Within HSE06 hybrid DFT, Ga4PAs2Sb (space group I-4) (-2% uniaxial strain along [110]) (remark: without LO-TO splitting) is found to have an ω_max(Γ) of 350 cm-1.

ZrTa₂Rh₉ (space group P3̄m1, trigonal) (uniaxial [112̄0] strain of +2%) was studied in PET-OMat-S (machine-learned potential) (remark: without LO-TO splitting), where its ω_max(Γ) equals 233 cm-1.

lead zirconate titanate 50/50 (space group Cm, monoclinic) (-1.5% (010) biaxial strain) was studied in HSE06 hybrid DFT (remark: without LO-TO splitting), where its ω_max(Γ) equals 763 cm-1.

titanium(IV) selenide (space group P6₃mc, hexagonal) (-0.8% (0001) biaxial strain) was studied in optB88-vdW (remark: without LO-TO splitting), where its ω_max(Γ) equals 304 cm-1.

ZrCuGaAl (space group Pmmm, orthorhombic) was studied in PET-OMAD-S (machine-learned potential) (remark: without LO-TO splitting), where its ω_max(Γ) equals 322 cm-1.

Within HSE06 hybrid DFT, Sc₃ZnAl₂ (space group P4/mmm, tetragonal) (+3% (110) biaxial strain) (remark: without LO-TO splitting) is found to have an ω_max(Γ) of 274 cm-1.

Within r²SCAN+rVV10, HfZrS₂Te₂ (space group P3̄m1, trigonal) (under biaxial strain of +1.5% in the (0001) plane, other dimensions fixed) (remark: without LO-TO splitting) is found to have an ω_max(Γ) of 302 cm-1.

Within HSE06 hybrid DFT, WRu3 (space group I4/mmm) (remark: without LO-TO splitting) is found to have an ω_max(Γ) of 223 cm-1.

NbMo₂CrO₆ (space group R3, rhombohedral) (in the VMo₂CrO₆ lattice) was studied in r2SCAN meta-GGA (remark: doubtful; without LO-TO splitting), where its ω_max(Γ) equals 748 cm-1.

Pb3SnS4 (space group R-3m) (+2.4% biaxial strain in the (0001) plane, other dimensions held) was studied in DFT (PBEsol) (remark: without LO-TO splitting), where its ω_max(Γ) equals 220 cm-1.

RhIn₂ (space group Cmc2₁, orthorhombic) (uniaxial [001] strain of -1.5%) was studied in MACE-MPA-0 (machine-learned potential) (remark: without LO-TO splitting), where its ω_max(Γ) equals 199 cm-1.

Pb₂MgCrO₆ (space group I4/m, tetragonal) was studied in DFT (PBEsol) (remark: without LO-TO splitting), where its ω_max(Γ) equals 723 cm-1.

YCuGa₅ (space group P4/mmm, tetragonal) was studied in PET-OMat-S (machine-learned potential) (remark: without LO-TO splitting), where its ω_max(Γ) equals 211 cm-1.

SrRu₂S₄O₂ (space group C2, monoclinic) (+2% (001) biaxial strain) was studied in r2SCAN meta-GGA (remark: without LO-TO splitting), where its ω_max(Γ) equals 519 cm-1.

cubic titanium trialuminide (uniaxial [110] strain of -0.5%) was studied in DFT (PBEsol) (remark: without LO-TO splitting), where its ω_max(Γ) equals 357 cm-1.

Within DFT (PBEsol), CsNaS (space group P42/mmc) (remark: without LO-TO splitting) is found to have an ω_max(Γ) of 209 cm-1.

GaAl₂BN₄ (space group I4̄2m, tetragonal) (-2% (001) biaxial strain) was studied in r2SCAN meta-GGA (remark: without LO-TO splitting), where its ω_max(Γ) equals 823 cm-1.

Within PET-OMAD-S (machine-learned potential), CuCdGaS₃ (space group Cm, monoclinic) (under biaxial strain of +3% in the (001) plane, other dimensions fixed) (remark: without LO-TO splitting) is found to have an ω_max(Γ) of 339 cm-1.

Within PET-MAD-S 1.6 (machine-learned potential), Li₂RaGeSe₄ (space group I4̄2m, tetragonal) (remark: without LO-TO splitting) is found to have an ω_max(Γ) of 271 cm-1.

Tl₃TaTe₄ (space group I4̄3m, cubic) was studied in SOGGA11 (remark: without LO-TO splitting), where its ω_max(Γ) equals 215 cm-1.

Within DFT (PBEsol), chalcopyrite magnesium silicon diphosphide (external pressure of 0.5 GPa) (remark: without LO-TO splitting) is found to have an ω_max(Γ) of 484 cm-1.

Sr₃Ca₃SnS₈ (space group R3̄m, rhombohedral) (uniaxial [112̄0] strain of -3%) was studied in DFT (PBEsol) (remark: without LO-TO splitting), where its ω_max(Γ) equals 274 cm-1.

Within r2SCAN meta-GGA, Ir₂CuZn (space group P4mm, tetragonal) (uniaxial [100] strain of +1.5%) (remark: without LO-TO splitting) is found to have an ω_max(Γ) of 224 cm-1.

Within DFT (PBEsol), lithium aluminum tetrafluoride (space group Cmmm, orthorhombic) (remark: without LO-TO splitting) is found to have an ω_max(Γ) of 683 cm-1.

Within DFT (PBEsol), MgRh₅ (space group P6̄2m, hexagonal) (under biaxial strain of +2% in the (0001) plane, other dimensions fixed) (remark: without LO-TO splitting) is found to have an ω_max(Γ) of 297 cm-1.

GeVTe₃ (space group R3̄, rhombohedral) (in the GeCrTe₃ lattice) was studied in rVV10 (remark: without LO-TO splitting), where its ω_max(Γ) equals 265 cm-1.

Within PET-OMat-S (machine-learned potential), SrAg2S2 (space group P-3m1) (remark: without LO-TO splitting) is found to have an ω_max(Γ) of 243 cm-1.

Within BEEF-vdW, Au2Cd (space group Immm) (remark: without LO-TO splitting) is found to have an ω_max(Γ) of 115 cm-1.

MoPd₆Al (space group P4/mmm, tetragonal) was studied in EAM (force field) (remark: without LO-TO splitting), where its ω_max(Γ) equals 261 cm-1.

Cd5S4Se (space group R3m) was studied in r2SCAN meta-GGA (remark: without LO-TO splitting), where its ω_max(Γ) equals 294 cm-1.

Cd3PClI2 (space group Pm) was studied in r2SCAN meta-GGA (remark: without LO-TO splitting), where its ω_max(Γ) equals 344 cm-1.

Ca₂PH (space group P3̄m1, trigonal) was studied in DFT (PBEsol) (remark: without LO-TO splitting), where its ω_max(Γ) equals 535 cm-1.